Calculated properties

r2SCAN+rVV10 predicts that the etch step COF2(g) → COF (on 1 As) + F (on 1 In) (COF2 breaking its C-F bond) on clean In0.5Ga0.5As(110) (1.46 nm² cell) (remark: the alloy is an ordered stand-in; the saddle covers only a later part of the step; charges from the smooth valence density) has an atoms-in-molecules charge on the reacting arsenic atom in the transition structure of -0.31 e, an atoms-in-molecules charge on the reacting indium atom in the transition structure of 0.92 e, an atoms-in-molecules charge on the reacting carbon atom in the transition structure of 1.63 e and an atoms-in-molecules charge on the reacting fluorine atom in the transition structure of -0.66 e.